Simulation summary

[r2SCAN] Ba2WInO6 (No. 225), calcium substituting for barium (CaBa), sublattice concentration 1/8: substitution energy E_sub = 0.9 eV
[r2SCAN] YSc6N7 (No. 71), oxygen substituting for nitrogen (ON) (site 4 of 4), sublattice concentration 1/14: substitution energy E_sub = -3.1 eV
[SCAN+rVV10] CdSiPAs (Cc), (010) surface, 12.2 Å film: ionization potential = 5.5 eV
[BEEF-vdW] Sr6Cu5AgZn6 (No. 174): DOS within ~0.4 eV of EF = 0.592 states/eV per atom
[r2SCAN] La3Co2Ge4 (No. 12), (010) surface, 8.3-Å-thick slab: work function φ = 3.4 eV
[PET-MAD-S 1.6 (machine-learned potential)] Ta4VGe3 (No. 15), neutral germanium-on-tantalum antisite defect (Ge_Ta), relative to the pure elements, supercell of 32 atoms: ΔEf = 2.1 eV
[r2SCAN+D3(BJ)] BeH2 (No. 122), neutral interstitial oxygen (O_i), relative to the pure elements, supercell of 48 atoms: ΔEf = -4.1 eV
[LDA] BeZnS2 (Pna21), (100) surface, 12.4 Å film: electron affinity = 3.4 eV